Simulation summary

NaAg(CO$_{3}$)$_{2}$ in R$\bar{3}$ by HSE -> sizes of the largest moments within atomic spheres (Ag) 0.78 μB, sizes of the largest moments within atomic spheres (O) 0.14 μB
Na3Zn2O4 in Pnnm by HSE -> sizes of the largest moments within atomic spheres (O) 0.33 μB
SrAgW$_{2}$O$_{8}$ in P$\bar{1}$ by HSE -> sizes of the largest moments within atomic spheres (Ag) 0.49 μB
Ag$_{3}$MnF$_{7}$ in Cm by HSE -> sizes of the largest moments within atomic spheres (Mn) 3.29 μB, sizes of the largest moments within atomic spheres (Ag) 0.30 μB, sizes of the largest moments within atomic spheres (F) 0.20 μB
La3Ti2O7 in Fmmm by HSE -> sizes of the largest moments within atomic spheres (Ti) 0.61 μB
CaCrO(AsO4) in C2/c by HSE -> sizes of the largest moments within atomic spheres (Cr) 2.33 μB
NaBaUCl6 in P-31c by HSE -> sizes of the largest moments within atomic spheres (U) 2.72 μB
MnGaCl$_{5}$ in C2/c by HSE -> sizes of the largest moments within atomic spheres (Mn) 4.43 μB
Sr$_{2}$YAgCu$_{2}$O$_{7}$ in Ima2 by HSE -> sizes of the largest moments within atomic spheres (Cu) 0.65 μB, sizes of the largest moments within atomic spheres (O) 0.16 μB
FeNbF6 in P-1 by HSE -> sizes of the largest moments within atomic spheres (Fe) 3.46 μB, sizes of the largest moments within atomic spheres (Nb) 0.48 μB
KNiTiS$_{3}$ in P2$_{1}$/m by HSE -> sizes of the largest moments within atomic spheres (Ni) 0.94 μB
SmYbS$_{3}$ in Cmcm by HSE (remark: 4f moments left out) -> sizes of the largest moments within atomic spheres (Yb) 0.97 μB